Task: estimate the r²SCAN ΔSCF on r²SCAN+rVV10 geometries result for a surface Al atom (bonded to 3 N, and to O of the adsorbate; 1.9 Å below the adsorbate-free surface's top heavy atom; one of 2 alike) beside intact adsorbed acetic acid on (0001) surface of AlN with three fluorine atoms for every four outermost aluminum atoms (at a coverage of 1.00/nm²) (remark: its lab check passed, but had no case like this; the slab has an unscreened polarization field; a bond of the surface opens).
Answer: relaxation contribution to the Al 2p3/2 chemical shift with respect to the substrate peak 0.24 eV